HfS2, Se substituting for S in a sheet, 1 in 24 / PBEsol / ΔE_sub 0.43 eV